Calculated properties

## free-standing (-111) slab of monoclinic (P21/c) ZrO2 with 8 cation layers, double-sided H2O adsorption, 4 per side per 44 Å² cell
r²SCAN+rVV10 results
remark: not checked against measurements; some molecules are loosely bound and turn easily; sensitive to the arrangement of H; the k-mesh can miss a band edge
ionisation energy on the higher-vacuum-level side: 5.64 eV
ionisation potential referenced to the lower of the two faces' vacuum levels: 5.58 eV
χ (face with higher E_vac): 1.46 eV
lower-vacuum-level-side electron affinity: 1.40 eV
calculated band gap Eg (counting any surface states): 4.2 eV

## free-standing (111) slab of monoclinic (P21/c) Hf0.5Zr0.5O2 with 2 cation layers, interleaved Hf and Zr atomic planes, adsorbate-free
r²SCAN+rVV10 results
remark: not checked against measurements; the k-mesh can miss a band edge
VBM depth below the mean vacuum level of the two faces: 7.12 eV
electron affinity referenced to the mean vacuum level of the two surfaces: 2.70 eV
calculated band gap Eg (counting any surface states): 4.4 eV

## a free-standing (001) film of 4 cation layers cut from tetragonal (P42/nmc) HfO2, indexed on a 3.6 × 3.6 × 5.2 Å cell, with 2 × (O replaced by 2 F) on each face per 25 Å² cell
r²SCAN+rVV10 results
remark: not checked against measurements; the film left that phase as it relaxed, and what it became depends on the search; the k-mesh can miss a band edge
VBM depth below the mean vacuum level of the two faces: 8.61 eV
electron affinity referenced to the mean vacuum level of the two surfaces: 3.29 eV
calculated band gap Eg (counting any surface states): 5.3 eV